double perovskite Sr2AlTaO6, temperature: 300 by Boltzmann equation in r2SCAN => average lattice thermal conductivity at 300 K from the Boltzmann transport equation with r2SCAN 9.25 W m⁻¹ K⁻¹, minimum principal component of κ_ph(300 K) from the BTE at the r²SCAN level 9.25 W m⁻¹ K⁻¹, anisotropy factor κ_lat(max)/κ_lat(min) at T = 300 K from the BTE with the r2SCAN meta-GGA 1.00, mean fractional phonon linewidth ⟨Γ/ω⟩ at T = 300 K from r²SCAN 1.9 %, off-diagonal share of the lattice thermal conductivity at 300 K from r2SCAN Boltzmann transport 7.44 %
Li4Co3Sn3Nb2O16 (space group Cm) by r2SCAN+U => magnetic moment per atom 0.00 μB per atom
TlTeS (space group P1) by HSE06 with spin-orbit coupling => bandgap calculated using HSE06 with SOC 1.25 eV, VBM spin splitting (HSE06) 64 meV, linear-in-k spin-splitting parameter of the valence band edge from HSE06 0.50 eV Å, Rashba contribution to the spin texture at the valence band edge (HSE06) 43 %, proportion of spin along one axis at the top of the valence band (HSE06 functional) 99 %, HSE06-calculated overall uniaxial share of spin polarisation at the valence band edge 99 %
Ca3Ga2P4 (space group C2/c), start: r²SCAN by GW (G0W0@r2SCAN) => calculated band gap 2.01 eV